Calculated properties

compound, space group, theory, magnetic moment [Bohr magnetons per atom]
Ni₄Nb₂O₉, Pbcn, r2SCAN+U, 0.00